Within HSE06 hybrid DFT, the point defect Br(S) in Mg4STe3 (space group Pmn2_1) (1/4 substitution) is found to have a computed maximum gap around the Fermi energy of 3.081 eV and a computed HOMO-LUMO energy gap ΔE_HL of 0.000 eV.
Within evGW@r2SCAN, a neutral Se interstitial in ZrSe2Br2 (space group C2/m) (30-atom cell) is found to have a computed maximum gap around the Fermi energy of 2.393 eV and a computed HOMO-LUMO energy gap ΔE_HL of 2.393 eV.
Within GGA-PBEsol, the point defect Zn(i)^0 in intermetallic ScPtZn (space group Cmcm) (36 atoms per supercell) is found to have a DOS within ~0.4 eV of E_F of 0.463 states/eV per atom.
Within r2SCAN meta-GGA, the intermetallic Sc4InAl(11-20) surface (space group P-6m2) (d_slab = 9.8 Å) is found to have a work function Φ of 3.8 eV.
FeCo6NiPd (space group Cm) was studied in GGA-PBEsol, where its net magnetization equals 1.5 μ_B/atom.
YNiZnSi2 (space group I-4m2) was studied in HSE06 hybrid DFT, where its DOS within ~0.2 eV of E_F equals 0.172 states/eV per atom.
Within rVV10, NbSn2PtS8 (space group P2/m) is found to have a computed VBM–CBM gap of 0.0 eV.
Within HSE12, the point defect In(Mg) (14-fold site) in intermetallic Ca2Mg3Y (space group P4/mmm) (1/12 substitution) is found to have a DOS within ~0.4 eV of E_F of 0.607 states/eV per atom.
Ti substituting for Ta in TaRhSi (space group Pnma) (1 in 8) was studied in GGA-PBEsol, where its substitutional energy equals -0.4 eV.
The point defect Cd(Mg)^0 (site 2 of 2) in magnesium cadmium zinc sulfide Mg2CdZn3S6 (space group Cm) (24-atom supercell, referenced to the pure elements) was studied in AM05, where its E_f equals 1.5 eV.
Within GGA-PBEsol, the (100) surface of Ag2HgGeTe4 (space group I-42m) (15.8 Å film) is found to have a surface formation energy of 0.4 J/m².
A neutral In-on-Ag antisite (site 2 of 2) in Sr5Ag2In (space group Fmmm) (32-atom cell, from the pure elements) was studied in r2SCAN+SOC (remark: doubtful: it includes the strain energy of another functional's geometry), where its E_f equals -0.4 eV.
the PbGe2F6(010) surface (space group C2/m) (d_slab = 10.4 Å) was studied in r2SCAN meta-GGA, where its ionization energy equals 6.2 eV.
the magnesium cobalt nickel carbide MgCoNi2C (space group P4/mmm) was studied in mBEEF, where its DOS within ~0.4 eV of E_F equals 0.607 states/eV per atom.
the zirconium molybdenum ruthenium silicide Zr3MoRu2Si3 (space group Amm2) was studied in r2SCAN meta-GGA, where its formation energy equals -0.9 eV per atom.
Within r2SCAN meta-GGA, the point defect V(Sr)^0 (16-fold site) in intermetallic Sr3Pd8Au (space group C2/m) (36 atoms per supercell) is found to have a DOS within ~0.4 eV of E_F of 0.650 states/eV per atom.
The point defect V(As)^0 (next to 4 Ga) in InGa4BAs6 (space group P-4m2) (24 atoms per supercell) was studied in r2SCAN meta-GGA, where its mean radial displacement of the defect's first coordination shell (positive outward) equals -0.176 angstrom and its maximum displacement of a host atom from its unrelaxed position equals 0.738 angstrom.
Within r2SCAN meta-GGA, the point defect Pt(Co)^0 (next to 2 Co, 6 Ni and 4 Pt) in intermetallic Co3Pt2Ni3 (space group P-4m2) (32-atom supercell, referenced to the pure elements) is found to have an E_f of 0.2 eV.
Within r2SCAN meta-GGA, Ba3AlSb2SO8 (space group P-1) (small pair separation) (remark: doubtful: the cells may differ in a second way, such as a distortion that only some of them made, so their differences needn't come from the stated change) is found to have an E_int of the pair (< 0 for attraction) of -0.742 eV.
Zn5S2Se3 (space group Cm) was studied in GGA-PBEsol, where its a-axis length equals 6.760 angstrom, its unit-cell parameter b equals 3.903 angstrom and its lattice parameter c equals 16.10 angstrom.
The point defect V(Hf)^0 (site 2 of 3) in Hf3S4Te2 (space group P3m1) (36 atoms per supercell) was studied in r2SCAN+D3(BJ) (remark: doubtful: the cell, or its vacuum, may be too small for this result), where its mean radial displacement of the defect's first coordination shell (positive outward) equals 0.345 angstrom and its maximum displacement of a host atom from its unrelaxed position equals 1.327 angstrom.
The point defect V(La)^0 in a sheet of LaTe2S (32-atom supercell, referenced to the pure elements) was studied in GGA-PBEsol (remark: doubtful), where its E_f equals 6.8 eV.
Within GGA-PBEsol, the point defect Cu(i)^0 in potassium thallium chloride KTlCl2 (space group P4/mmm) (32-atom supercell, referenced to the pure elements) is found to have an E_f of 2.2 eV.
Within r2SCAN+SOC, the point defect N(C) (site 3 of 4) in tantalum vanadium carbide Ta5V2C7 (space group R-3m) (14.3% N doping) is found to have a DOS within ~0.4 eV of E_F of 0.416 states/eV per atom.